Simulation summary

Zr3GeO8 (I-42m), iron dopant on a germanium site, site fraction 1/4
functional: AM05
net spin moment of the cell: 4 μB
largest spin moment on one atom: 3.089 μB

MgZn3S3Te (Pm), neutral zinc monovacancy (site 2 of 3), 32-atom supercell
functional: GGA-PBEsol
remark: doubtful
net spin moment of the cell: 0.136 μB
largest spin moment on one atom: 0.030 μB